* CrPdAsO4 (space group C2/c): PBE+U magnetization M 0.00 μ_B/atom
* KMnF5 (space group Cmce): r2SCAN magnetization M 0.43 μ_B/atom
* RhCo (space group R-3m): PW91 magnetization M 1.09 μ_B/atom
* YCrSi2O7 (space group Cmme): r2SCAN magnetization M 0.27 μ_B/atom
* Ru2CaBaO6 (space group I-42m), fixed SrCaRu2O6 cell: SCAN magnetization M 0.00 μ_B/atom
* VAlAs2I2 (space group Amm2), +3% strain applied along the [100] axis: LDA magnetization M 0.00 μ_B/atom
* ZnGd3Ge2 (space group Pnma): PBE+U magnetization M 3.75 μ_B/atom
* Co3Pd2 (space group C2/m): PBEsol magnetization M 1.20 μ_B/atom
* beta-MnO2 (space group P42/mnm): PBEsol magnetization M 0.00 μ_B/atom
* VZrSe4, sheet: LDA magnetization M 0.17 μ_B/atom
* CrLi3Rb2O4 (space group Ibam): PBE+U magnetization M 0.30 μ_B/atom
* ZrCoH3 (space group Cmcm), antiferromagnetic order between adjacent (001) planes: LDA magnetization M 0.00 μ_B/atom